Crystal & Space group & System & Theory & Remark & Result \\
\hline
beta-silicon nitride & P6$_3$/m & Fe at an interstitial site (Fe$_{i}$), total spin moment of 3 μB in the -1 charge state and 2 μB in the -2 charge state, with a metastable structure in the -1 charge state & DFT (r2SCAN) & - & mass-weighted displacement ΔQ between charge states -1 and -2 2.68 amu^½ Å; largest shift in atomic position between the relaxed -1 and -2 charge states 0.45 Å \\
gaseous Zn(SiH3)2 & - & - & PBE0-D3(BJ) & - & permanent dipole moment 0.00 D; HOMO level -6.88 eV; calculated HOMO/LUMO gap, ΔE$_H$-L 5.43 eV; zero-point vibrational energy 126.1 kJ/mol; S⦵(298 K) 337 J/(mol K); strongest IR band position (harmonic) 836 cm⁻¹ \\
hydroxylated wz-ZnO(0001) (5.6 μ-OH nm⁻²) & - & surface Zn atom (bonded to 4 O; 1.2 Å below the adsorbate-free surface's top heavy atom; one of 2 alike) beside the adsorbed product of the step OH* + aniline → NHPh* + H2O, coverage 0.92 × 10¹⁴ cm⁻² & r2SCAN ΔSCF on r2SCAN+rVV10 geometries & the slab has an unscreened polarization field; the slab's own field lowers the top's lines by roughly 0.2 eV against the substrate's; the product may have lower forms & E$_B$(Zn 2p3/2) − E$_B$(substrate Zn 2p3/2) 0.30 eV; initial-state component of the Zn 2p3/2 binding energy shift with respect to the substrate line 0.17 eV \\
TiSi2-type titanium digermanide & - & r2SCAN-relaxed structure, a < b < c & r2SCAN with spin–orbit coupling + Boltzmann transport with a constant mean free path & the same calculation in r2SCAN missed its lab check; the mean Hall coefficient's sign depends on the scattering that is assumed & ordinary R$_H$ (B ∥ a, B → 0, 295 K) 2.25 ×10⁻¹⁰ m³/C; ordinary Hall effect (OHE) coefficient in a weak b-axis magnetic field at 295 K (negative for electrons) 1.77 ×10⁻¹⁰ m³/C; 295 K low-field ordinary Hall coefficient (B along c, electrons negative, holes positive) 0.959 ×10⁻¹⁰ m³/C; 295 K ordinary Hall coeff. (low field, avg. over directions, − for electrons, + for holes) 1.66 ×10⁻¹⁰ m³/C \\
(-111)-oriented monoclinic HfO$_2$ after surface hydroxylation (2.3 × 10¹⁴ terminal and 2.3 × 10¹⁴ bridging OH groups/cm²) & - & C atom (bonded to H, 2 C and Mg, and to Hf of the surface) of intact adsorbed MgCp2, coverage 0.76 × 10¹⁴ cm⁻² & r2SCAN on r2SCAN+rVV10 geometries & partly dissociated, with a bond stretched by over 18% & ground-state QTAIM charge of C -0.29 e; Bader charge of C with the core hole (hole charge included) -1.36 e; number of electrons gained by the adsorbate on core-hole formation from Bader analysis, which overestimates the charge transfer 0.16 \\
Ru(0001)-(1×1)-H with H in all fcc hollows & - & surface Ru atom (bonded to 4 H and 9 Ru; 0.1 Å above the adsorbate-free surface's top heavy atom) beside reacted Cl2 (split into 2 × Cl (on Ru)), coverage 0.99 × 10¹⁴ cm⁻² & RPBE ΔSCF on r2SCAN+rVV10 geometries & other products may be lower & BE(Ru 3d5/2) relative to the Fermi edge with single-line experimental calibration 279.97 eV; E$_B$(Ru 3d5/2) − E$_B$(substrate Ru 3d5/2) -0.02 eV \\
α-quartz SiO2 & P3221 & N on O's site next to interstitial Cu, charge +2, C1 symmetry, atom: the defect's N, with 2 Si and 1 Cu as neighbours & DFT (r2SCAN) & - & highest single-atom vibrational wavenumber with all other atoms frozen 904 cm⁻¹; ν̃_E (intermediate-stiffness axis, all other atoms fixed) 635 cm⁻¹; single-atom vibrational frequency in the softest direction with all other atoms frozen 420 cm⁻¹ \\
one In atom on free-standing graphene with a trivacancy & - & - & r2SCAN+rVV10 & not checked against measurements; a trap on the path costs more to leave; leaving the opening costs more & barrier to cross the sheet from its landing position 0.51 eV \\
a-Zn$_2$SiO$_4$ & - & reaction Si-O + H2O → Si-OH + H-O of one molecule with one Si-O bond, at a 1.66 Å scissile bond chosen as representative, where the attacked silicon has 4 O ligands and the leaving oxygen binds 2 Si and 1 Zn at 120° and 121° to the bond & r2SCAN on r2SCAN+rVV10 geometries & barely checked against measurements; a learned potential made the glass; other bonds change too; probably about 0.2 eV too low, to judge by coupled cluster on molecules; the search is unsure in glasses with a metal; the highest of 2 saddles; includes the molecule's move from another atom, where it may react more easily & activation barrier ΔE‡ referenced to the molecule's most stable precursor state at the bond 1.57 eV \\
Ga vacancy with added 2 H near the interface of amorphous SiO2 on amorphous InGaZnO4 (model 2) & - & 2.4 Å from interface 1 on the amorphous InGaZnO$_4$ side & HISS & one site in one model; includes a wider rearrangement of the stack; the defect moves or rebonds away from this site; not checked against measurements & binding energy against dissociation into 2 free H atoms (positive = bound), with charge +1 conserved 8.18 eV; passivation energy gain relative to 2 free H atoms (positive = bound), for a midgap Fermi level in a-InGaZnO$_4$ 8.18 eV \\
cleavage of the Ge–H bond in the Ge(GeH$_3$)$_2$(SiH$_3$)–H cluster model of SiGe by OH⁻ in aqueous solution & - & microsolvated by 3 additional H2O, c(etchant) = 1 mol/L, direct path without an adduct & r2SCAN-D4/SMD//B3LYP-D4 & this method missed its lab check; ωB97M-V's barriers for Ge and SiGe are far above those from measured etch rates & effective activation Gibbs energy at 25 °C (maximum rise above the lowest preceding minimum, reactants included) 123.1 kJ/mol; log10(k$_{Eyring}$/s⁻¹) per bond at 25 °C with 1 mol/L etchant -8.8 \\
the gas-phase reaction ZrBr(OMe)3 → ZrBr(OMe)2 + OMe & - & - & a collision-limit estimate on ωB97M(2)//PBE0-D3(BJ) & not checked against measurements & log10 k$_∞$ (s⁻¹), upper bound, 200 °C -33.0; log10 k$_∞$ (s⁻¹), upper bound, 300 °C -23.8; log10 k$_∞$ (s⁻¹), upper bound, 400 °C -17.4 \\